r²SCAN ΔSCF on r²SCAN+rVV10 geometries run on hydroxylated anatase TiO2(001), with 4.7 terminal OH per nm², surface Ti atom (bonded to 6 O; 1.6 Å below the adsorbate-free surface's top heavy atom) beside intact adsorbed HfCl4, coverage 0.78 per nm² (remark: its lab check passed, but had no case like this; the real surface's full reconstruction is left out; less sure for a transition metal in a compound) finished: Ti 2p3/2 CLS in the initial-state approximation, relative to the substrate peak = 0.21 eV